First-principles data

With r2SCAN+D4, we obtain for Hg2O(NO3) [No. 14] a ρ_calc of 7.59 g/cm³ and a decomposition energy (negative if stable) of -12 meV/atom.
Calculations on the (001) surface of Sr3Al3Si2 [Cmcm] (slab: large) with the study of adsorption in BEEF-vdW (on RPBE's structures) yield a Bayesian error estimate σ for the adsorption energy of chlorine (BEEF-vdW) of 0.28 eV.